Simulation summary

SnGe2SiO8 [Immm] was studied in PBEsol, where its formation energy from the elements equals -1.9 eV per atom. wurtzite gallium monoarsenide (-1.5% biaxial strain parallel to (11-20)) was studied in LDA, where its calculated VBM–CBM gap equals 0.5 eV. Measurements on unstrained GaAs (ZnS type, F-43m) find a band gap of 1.35 eV (298 K). NaLaHgBr6 [P312, No. 149] (1 GPa) was studied in HSE06, where its lattice parameter a equals 7.204 angstrom, its c lattice constant equals 6.556 angstrom, its crystallographic density D_x equals 4.744 g/cc, its avg. NN distance r_NN equals 2.849 angstrom and its ⟨d⟩ from the Na site to its 6 NNs equals 2.978 angstrom. BaPt2Zn2 [I4/mmm, No. 139] was studied in r2SCAN+SOC, where its electronic density of states near the Fermi level (within about 0.2 eV) equals 0.367 states/eV per atom. RbClF2 [R-3m, No. 166] was studied in PBEsol, where its electron effective mass equals 1.33 m_e. Within rev-vdW-DF2, Y3RuAl3Sn2 [P-62m, No. 189] is found to have a calculated VBM–CBM gap of 0.0 eV. Within HSE06, CdHgS2 [R3m, No. 160] (keeping the CdHgSe2 lattice) is found to have a calculated direct band gap of 0.835 eV. CaZnGeSe4 [I-4, No. 82] was studied in r²SCAN, where its hole effective mass m_h* harmonically averaged over directions equals 0.869 m_e. Within AFQMC, Zn2TeSe [P-4m2, No. 115] is found to have an E_coh of 2.641 eV per atom. Ti2BiSb3 [Fmm2, No. 42] was studied in LDA, where its cell volume per atom equals 21 A^3/atom. VW2CN2 [C2, No. 5] (15 GPa) was studied in r2SCAN+D3(BJ)-ATM, where its electronic density of states near the Fermi level (within about 0.2 eV) equals 0.326 states/eV per atom. Within PET-OMat-S (machine-learned potential), VWMo2Si8 [Pmmm, No. 47] is found to have a lowest zone-centre optic mode frequency (negative when imaginary) of 151.6 cm-1.